Simulation summary

Task: estimate the LDA result for WC (P63mc) (+3.6% biaxial strain in the (0001) plane, other dimensions held).
Answer: electronic DOS in a window of about ±0.2 eV centered on the Fermi energy 0.479 states/eV per atom, ΔE vs. the undeformed cell 65.51 meV per atom and half-trace of the in-plane stress tensor (compression negative) 23.92 GPa

Q: What does GGA-PBE give for O6PbSc2Sr (P4/mmm, No. 123) (P = 6 GPa)?
A: The electronic DOS in a window of about ±0.2 eV centered on the Fermi energy is 0.977 states/eV per atom.

Q: What does GGA-PBEsol give for a sheet of TiSe2?
A: The electronic DOS in a window of about ±0.2 eV centered on the Fermi energy is 0.310 states/eV per atom and the in-plane ⟨Y2D⟩ is 61.53 N/m.

Q: What does r²SCAN give for Cl6Rb2W (Fm-3m, No. 225) (P = 0.5 GPa)?
A: The electronic DOS in a window of about ±0.2 eV centered on the Fermi energy is 1.203 states/eV per atom.

Q: What does LDA give for CaCu5-type Ni5Th ((0001) biaxial strain, ε = +1.5%)?
A: The electronic DOS in a window of about ±0.2 eV centered on the Fermi energy is 1.241 states/eV per atom, the spin polarisation near the Fermi level is -6.76 % and the maximum site-projected spin moment is 0.098 μB.

Q: What does GGA-PBE give for W2Mo (P-3m1) (+1.5% biaxial strain in the (0001) plane)?
A: The electronic DOS in a window of about ±0.2 eV centered on the Fermi energy is 0.499 states/eV per atom, the ⟨vF⟩ is 7.560 10⁵ m/s, the ΔE vs. the undeformed cell is 11.19 meV per atom and the half-trace of the in-plane stress tensor (compression negative) is 7.456 GPa.

Q: What does vdW-DF-cx give for Ag5CuSn2 (Pmm2, No. 25) ((010) biaxial strain, ε = -1%)?
A: The electronic DOS in a window of about ±0.2 eV centered on the Fermi energy is 0.273 states/eV per atom and the half-trace of the in-plane stress tensor (compression negative) is -1.504 GPa.

Task: estimate the GGA-PBE result for KMgNbO6W (F-43m, No. 216).
Answer: electronic DOS in a window of about ±0.2 eV centered on the Fermi energy 0.274 states/eV per atom

Q: What does GGA-PBE give for NbP3Ta2 (P-6, No. 174)?
A: The electronic DOS in a window of about ±0.2 eV centered on the Fermi energy is 0.393 states/eV per atom.

Q: What does GGA-PBEsol give for In2GaN2Sb (P3m1)?
A: The electronic DOS in a window of about ±0.2 eV centered on the Fermi energy is 0.237 states/eV per atom.

Task: estimate the r2SCAN+rVV10 result for GeSiP2Cl2 (Pmm2).
Answer: electronic DOS in a window of about ±0.2 eV centered on the Fermi energy 0.312 states/eV per atom

Task: estimate the LDA result for AlBa2O6Os (Fm-3m, No. 225) (remark: not the ground state).
Answer: electronic DOS in a window of about ±0.2 eV centered on the Fermi energy 0.633 states/eV per atom, spin polarisation near the Fermi level 1.19 % and maximum site-projected spin moment 0.629 μB